DFT results

Task: estimate the HSE06 on r2SCAN geometries result for an O atom (bonded to 3 In and 1 Zn; 3.75 Å from the defect) at interstitial H (charge -1; as H on metal; nearest metals In at 1.8 Å, In at 1.9 Å, Zn at 2.9 Å, In at 3.0 Å and Zn at 3.4 Å) in amorphous indium zinc oxide with an atomic In:Zn ratio of 2:1 (remark: such values missed their lab check; a learned potential made the glass; usually not the lowest form at this charge).
Answer: ¹⁷O C_Q 3.53 MHz

Q: What does LAK on r2SCAN geometries give for an O atom (bonded to 1 In and 2 Ga; 3.00 Å from the defect) at an O vacancy holding two H (charge 0; as two H on metals; the missing O was bonded to 1 In and 2 Ga; nearest metals Ga at 1.9 Å, Ga at 2.0 Å, In at 2.3 Å, In at 3.2 Å and Ga at 3.2 Å) in amorphous indium gallium oxide with an atomic In:Ga ratio of 3:1 (remark: such values missed their lab check; a learned potential made the glass)?
A: The ¹⁷O C_Q is 4.10 MHz.

Q: What does HSE06 on r2SCAN geometries give for an O atom (bonded to 3 In and 1 Zn; 2.82 Å from the defect) at an O vacancy (charge 0; the missing O was bonded to 3 In and 1 Ga; nearest metals Ga at 1.4 Å, In at 1.9 Å, In at 2.2 Å, In at 2.6 Å and Ga at 3.4 Å) in amorphous InGaZnO4 (remark: such values missed their lab check; a learned potential made the glass)?
A: The ¹⁷O C_Q is 3.70 MHz.

Task: estimate the HSE06 on r2SCAN geometries result for an O atom (bonded to 3 In and 1 Zn; 3.62 Å from the defect) at an O vacancy (charge 0; the missing O was bonded to 1 In and 3 Zn; nearest metals Zn at 1.7 Å, Zn at 1.9 Å, In at 2.2 Å, Zn at 2.4 Å and Zn at 3.1 Å) in amorphous In-Zn oxide (In:Zn = 1:3) (remark: such values missed their lab check; a learned potential made the glass; it may ionize in a larger cell).
Answer: ¹⁷O C_Q 3.52 MHz

Task: estimate the LAK on r2SCAN geometries result for an O atom (bonded to 4 In; 3.05 Å from the defect) at an O vacancy (charge 0; the missing O was bonded to 3 In and 1 Zn; nearest metals In at 1.7 Å, In at 2.1 Å, Zn at 2.3 Å, In at 2.4 Å and Zn at 3.3 Å) in non-crystalline In–Ga–Zn oxide with [In]:[Ga]:[Zn] = 4:1:1 (remark: such values missed their lab check; a learned potential made the glass; it may ionize in a larger cell).
Answer: ¹⁷O C_Q 2.25 MHz

Q: What does LAK on r2SCAN geometries give for an O atom (bonded to 2 In and 2 Zn; 3.42 Å from the defect) at an O vacancy holding one H (charge -1; as H on metal; the missing O was bonded to 1 In, 1 Ga and 2 Zn; nearest metals Zn at 1.9 Å, Ga at 1.9 Å, In at 2.2 Å, Zn at 2.3 Å and Zn at 3.4 Å) in non-crystalline In–Ga–Zn oxide with [In]:[Ga]:[Zn] = 5:1:6 (remark: such values missed their lab check; a learned potential made the glass; it may ionize in a larger cell; metals trap two of the electrons, and in HSE06 such forms are almost never as stable as charge +1)?
A: The ¹⁷O C_Q is -2.55 MHz.

Task: estimate the r2SCAN result for an O atom (bonded to 1 In and 3 Zn; 3.35 Å from the defect) at an O vacancy (charge 0; the missing O was bonded to 2 In and 3 Zn; nearest metals Zn at 1.7 Å, In at 2.0 Å, Zn at 2.2 Å, Zn at 2.6 Å and In at 2.6 Å) in amorphous indium zinc oxide with an atomic In:Zn ratio of 1:1 (remark: such values missed their lab check; a learned potential made the glass).
Answer: ¹⁷O C_Q -2.61 MHz and ηQ 0.68

Q: What does r2SCAN give for an O atom (bonded to 2 In and 1 Zn; to 2 In and 2 Zn without the defect; 3.52 Å from the defect) at interstitial H (charge +1; as a hydroxyl; nearest metals Zn at 2.3 Å, In at 2.3 Å, Zn at 2.4 Å, Ga at 2.7 Å and Zn at 3.0 Å) in non-crystalline In–Ga–Zn oxide with [In]:[Ga]:[Zn] = 2:1:3 (remark: such values missed their lab check; a learned potential made the glass)?
A: The ¹⁷O C_Q is -3.08 MHz and the ηQ is 0.77.